Simulation summary

Task: estimate the DFT-HSE06 result for Ir6Zn3ZrAl2 (Immm) (+0.75% (100) biaxial strain).
Answer: theoretical bandgap 0.00 eV

Task: estimate the MS0 result for ScGaAlN3 (P-3m1).
Answer: average electron effective mass 0.41 mₑ

Task: estimate the SevenNet-0 (machine-learned potential) result for Ca2CdAsSb (Cmc2_1) (remark: without LO-TO splitting).
Answer: highest Γ-point phonon frequency 181 cm⁻¹

Task: estimate the PBE0+SOC result for CuGaSeTe (I212121).
Answer: V/N 24.8 Å³/atom